- ZrW2N3 [I4/mmm]: GGA-PBEsol lowest zone-centre optic mode frequency (negative when imaginary) -104.2 cm^-1